Calculated properties

compound	symmetry	method	result
MnAg₃Pt₅	Imm2, no. 44	PBEsol	mean separation ⟨d⟩ between silver and its 12 closest neighbors 2.790 Å
Au9CuAg2	Cmmm	PBEsol	mean separation ⟨d⟩ between silver and its 12 closest neighbors 2.836 Å
Rh4Cu3Ag2	Imm2	r2SCAN	mean separation ⟨d⟩ between silver and its 12 closest neighbors 2.729 Å
Ni₃AlAg₂Cu₉	Cm, no. 8	r2SCAN	mean separation ⟨d⟩ between silver and its 12 closest neighbors 2.647 Å; mean separation ⟨d⟩ between aluminum and its 12 closest neighbors 2.645 Å
IrNi₆CuAg₄	Imm2, no. 44	PBEsol	mean separation ⟨d⟩ between silver and its 12 closest neighbors 2.640 Å
Ni₄Cu₂Ag	Amm2, no. 38	r2SCAN	mean separation ⟨d⟩ between silver and its 12 closest neighbors 2.610 Å